First-principles data

crystal, symmetry, theory, result
CsFeBP2O9H, "P21/c, #14", r²SCAN + spin-orbit coupling, magnetocrystalline anisotropy constant 0.033 MJ/m³; magnetic anisotropy energy (MAE) 0.040 meV per magnetic atom
Ga2FeY, "Cmmm, #65", r²SCAN + spin-orbit coupling, magnetocrystalline anisotropy constant 0.068 MJ/m³; magnetic anisotropy energy (MAE) 0.032 meV per magnetic atom
NiRh3Zn2, Cmmm, r²SCAN + spin-orbit coupling, magnetocrystalline anisotropy constant 0.29 MJ/m³; magnetic anisotropy energy (MAE) 0.14 meV per magnetic atom; μ₀H_a 2.1 T; dimensionless magnetic hardness (κ) 1.70; theoretical limit of the magnetic energy product (BH)_max 25 kJ/m³
Rh4MnCr3, "I4/mmm, #139", r²SCAN + spin-orbit coupling, magnetocrystalline anisotropy constant -1.83 MJ/m³; magnetic anisotropy energy (MAE) -0.31 meV per magnetic atom
Mg2Co3Sb, R-3m, r²SCAN + spin-orbit coupling, magnetocrystalline anisotropy constant 1.27 MJ/m³; magnetic anisotropy energy (MAE) 0.24 meV per magnetic atom
FeScC2, "P4/nmm, #129", r²SCAN + spin-orbit coupling, magnetocrystalline anisotropy constant 0.14 MJ/m³; magnetic anisotropy energy (MAE) 0.035 meV per magnetic atom
PtCoHf2, "Cmcm, #63", r²SCAN + spin-orbit coupling, magnetocrystalline anisotropy constant 0.12 MJ/m³; magnetic anisotropy energy (MAE) 0.054 meV per magnetic atom
Cr3N2, I4/mmm, r²SCAN + spin-orbit coupling, magnetocrystalline anisotropy constant -1.01 MJ/m³; magnetic anisotropy energy (MAE) -0.10 meV per magnetic atom
IrCo4Fe3, "P4/mmm, #123", r²SCAN + spin-orbit coupling, magnetocrystalline anisotropy constant 2.89 MJ/m³; magnetic anisotropy energy (MAE) 0.24 meV per magnetic atom
Ni9LaCa2, "R-3m, #166", r²SCAN + spin-orbit coupling, magnetocrystalline anisotropy constant -0.0068 MJ/m³; magnetic anisotropy energy (MAE) -0.0008 meV per magnetic atom
Co8Nb, "I4/mmm, #139", r²SCAN + spin-orbit coupling, magnetocrystalline anisotropy constant -0.60 MJ/m³; magnetic anisotropy energy (MAE) -0.048 meV per magnetic atom
Ti3Fe8Al, R3m, r²SCAN + spin-orbit coupling, magnetocrystalline anisotropy constant -0.052 MJ/m³; magnetic anisotropy energy (MAE) -0.0064 meV per magnetic atom
CuIrCoSi, "F-43m, #216", r²SCAN + spin-orbit coupling, magnetocrystalline anisotropy constant -4.41 MJ/m³; magnetic anisotropy energy (MAE) -1.3 meV per magnetic atom
RuNiFeTa, "Pmmm, #47", r²SCAN + spin-orbit coupling, magnetocrystalline anisotropy constant 0.35 MJ/m³; magnetic anisotropy energy (MAE) 0.12 meV per magnetic atom; μ₀H_a 1.5 T; dimensionless magnetic hardness (κ) 1.13; theoretical limit of the magnetic energy product (BH)_max 68 kJ/m³
GaMnMo, "I4mm, #107", r²SCAN + spin-orbit coupling, magnetocrystalline anisotropy constant 1.04 MJ/m³; magnetic anisotropy energy (MAE) 0.28 meV per magnetic atom
FeNi4Al5, P4/mmm, r²SCAN + spin-orbit coupling, magnetocrystalline anisotropy constant 0.0010 MJ/m³; magnetic anisotropy energy (MAE) 0.0007 meV per magnetic atom